When a single Zn adatom at a B step (with a triangular microfacet) of Hf(0001) is calculated with DFT (PBEsol), the nearest-neighbor Hf distance at the step foot is 2.70 Å and the Hirshfeld spin moment, absolute value, at the step's foot is 0.00 μB.